compound  space group  experimental value  method  result
orthorhombic IrSe2Br  Pnma, No. 62  -  HSE06  theoretical least direct gap 0.72 eV
AgAu3I4  C2/m  -  HSE06  theoretical least direct gap 2.54 eV
trigonal KBaCrF6  P3m1, No. 156  -  r2SCAN+U  theoretical least direct gap 4.16 eV
rhombohedral AlO(OH)  R3m, No. 160  AlO(OH) (phase not stated): density = 3.01 g/cm³  HSE06+D3  theoretical least direct gap 8.22 eV; density 3.25 g/cm³; energy above competing phases 22 meV/atom
tetragonal U2VO7(PO4)  I-4m2, No. 119  -  r2SCAN  theoretical least direct gap 2.20 eV
trigonal KBe2F5  P-3, No. 147  -  r2SCAN  theoretical least direct gap 8.24 eV
monoclinic YAg2BiSe4  C2/m, No. 12  -  HSE06  theoretical least direct gap 1.58 eV
cubic Ba2AuP  Fm-3m, No. 225  -  r2SCAN  theoretical least direct gap 1.14 eV
tetragonal NaTl2CuS2  P-4m2, No. 115  -  r2SCAN  theoretical least direct gap 1.28 eV
tetragonal KNaAg3F5  I4mm, No. 107  -  r2SCAN+U  theoretical least direct gap 1.83 eV
triclinic Mg2(SO4)(TeO3)  P1, No. 1  -  HSE06  theoretical least direct gap 6.11 eV
monoclinic NaYSe2  C2/m, No. 12  -  r2SCAN  theoretical least direct gap 1.46 eV